Simulation summary

With an optimally tuned hybrid with spin-orbit coupling, we obtain for Li2Ba4Cd3As6 (Cmcm) a computed band gap of 0.99 eV.

Calculations on CdBe4Te5 (I-4m2, tetragonal) with r2SCAN+rVV10 yield a computed band gap of 2.11 eV.